Calculated properties

Cu3AsTe4 [I-42m] by PET-OMat-S (machine-learned potential) (remark: without LO-TO splitting) → ω_max(Γ) 183 cm⁻¹
BaTlO6I [P312] by hybrid DFT (HSE06) → computed band gap 3.38 eV